Simulation summary

Within self-consistent phonons (a learned potential corrected by PBEsol, on DFT's structure as the potential relaxed it when warm), ordered MgSe₀.₅S₀.₅ [R3̄m] (temperature: 300) is found to have a static frequency of the softest superlattice mode at 300 K from SCPH using an interatomic potential corrected to PBEsol of 74 cm⁻¹, a static SCPH frequency of the lowest cell-doubling mode at 300 K with a PBEsol-corrected potential of 74 cm⁻¹, a static frequency ω of the lowest-lying q = 0 optical phonon at T = 300 K by SCPH on a PBEsol-corrected potential of 127 cm⁻¹, a static frequency of the lowest zone-centre optic mode, provided it is polar, at 300 K from SCPH using a potential corrected to PBEsol of 127 cm⁻¹, an anharmonicity measure σ at 300 K (SCPH, PBEsol-corrected potential) of 0.29 and a V(300 K) from SCPH with a PBEsol-corrected MLIP of 19.11 A^3/atom.